Simulation summary

Q: What does r²SCAN+U give for CaCoF4 [#88]?
A: The density is 3.87 g/cm³ and the energy relative to the most stable decomposition products is 25 meV/atom.

Q: What does r²SCAN+U give for Ba3Fe2TeO9 [P63/mmc]?
A: The calculated VBM–CBM gap is 1.99 eV.

Task: estimate the DFT (r2SCAN) result for Co3O5(OH) [#31].
Answer: rigidity modulus 155 GPa and Young's modulus 384 GPa

Q: What does DFT (r2SCAN) give for YCoSi3 [#107]?
A: The density is 4.98 g/cm³, the cohesive energy (E_coh) is 5.19 eV/atom and the density of states at the Fermi level is 0.282 per eV per atom.

Task: estimate the DFT (r2SCAN) result for CsCl-type TaW.
Answer: total magnetic moment per atom 0.00 μB per atom

Task: estimate the DFT-PBE result for YNi4In [#216].
Answer: formation energy -0.39 eV/atom

Q: What does hybrid DFT (HSE06) give for sodium arsenide [#194]?
A: The calculated direct band gap is 0.78 eV.

Q: What does r²SCAN+U give for vanadium(II) bromide [#58]?
A: The largest local moment is 2.61 μ_B, the saturation magnetisation μ_0M_s is 0.46 T and the energy gain of the FM state over the most stable alternative spin configuration is 4.3 meV per magnetic atom.

Q: What does G0W0 from r²SCAN (with r²SCAN's spin-orbit coupling added) give for KH4IF4 [Amm2]?
A: The calculated minimum direct band gap (G0W0+SOC) is 7.43 eV and the calculated energy of the minimum direct gap above Eg in G₀W₀ with SO coupling is 0.01 eV.

Task: estimate the DFT-PBE result for Na2CrS2 [#36].
Answer: density 2.49 g/cm³, energy relative to the most stable decomposition products 124 meV/atom and cohesive energy (E_coh) 3.30 eV/atom

Q: What does r²SCAN+U, Reuss's bound at 300 K give for K2Fe4O7 [P-31m]?
A: The B_Reuss at 300 K at the r2SCAN+U level is 121 GPa.

Q: What does r²SCAN+U give for NiMn2F6 [C2/c]?
A: The largest local moment is 4.23 μ_B, the saturation magnetisation μ_0M_s is 0.00 T and the energy gain of the FM state over the most stable alternative spin configuration is -15.8 meV per magnetic atom.

Task: estimate the DFT (r2SCAN) result for HgIn [#166].
Answer: density 10.16 g/cm³, cohesive energy (E_coh) 1.45 eV/atom and density of states at the Fermi level 0.43 per eV per atom

Q: What does r²SCAN+rVV10 give for Cs2HfO3 [C2/m]?
A: The total magnetic moment per atom is 0.00 μB per atom.

Task: estimate the DFT (r2SCAN) result for GdY2As2 [#71].
Answer: largest local moment 7.16 μ_B, saturation magnetisation μ_0M_s 0.00 T, unsigned degree of spin polarisation at EF 0.0 % and energy gain of the FM state over the most stable alternative spin configuration -55.6 meV per magnetic atom

Task: estimate the DFT (r2SCAN) result for CsRbHfO3 [#11].
Answer: total magnetic moment per atom 0.00 μB per atom

Task: estimate the r²SCAN+U result for SrMnTc2O6 [#137].
Answer: density 6.22 g/cm³ and energy relative to the most stable decomposition products 14 meV/atom

Task: estimate the the learned potential PET-OMATPES, at its own relaxed structure and not DFT's result for LiFe3Se3 [#59].
Answer: MLIP-relaxed volume 19.35 Å3/atom, formation energy from a machine learning potential at its own optimized geometries -0.473 eV/atom and ML-potential decomposition energy (negative if stable, all structures relaxed with the same potential) 19 meV/atom

Task: estimate the hybrid DFT (HSE06) result for TaI2Cl2 [#71].
Answer: calculated direct band gap 2.01 eV

Q: What does DFT (r2SCAN) give for Mg3Fe9Cr4O24 [R3]?
A: The calculated VBM–CBM gap is 0.00 eV.

Q: What does DFT-PBE give for L21 Ni2TaGa?
A: The bulk modulus is 194 GPa.

Task: estimate the r²SCAN+U result for NaWF6 [C2/m] (remark: the magnetic order is undecided).
Answer: total magnetic moment per atom 0.12 μB per atom

Task: estimate the DFT-PBE result for EuGa [#221].
Answer: calculated VBM–CBM gap 0.00 eV

Task: estimate the DFT (r2SCAN) result for ReMnAl2 [#99].
Answer: density 9.02 g/cm³, energy relative to the most stable decomposition products 114 meV/atom, cohesive energy (E_coh) 4.72 eV/atom and density of states at the Fermi level 0.22 per eV per atom